First-principles data

Compound  Case  Theory  Remark  Enthalpy of mixing from the two-dimensional end members PdPtSe2S2 and PdPtTe2S2 of the same structure type [meV/atom]
PtPdTeSeS2  free-standing 2D crystal  DFT-r2SCAN  doubtful: it includes the strain energy of another functional's geometry  -5.545
Pd2Pt2TeSe3S4  sheet  MACE-MPA-0 (machine-learned potential)  -  -1.565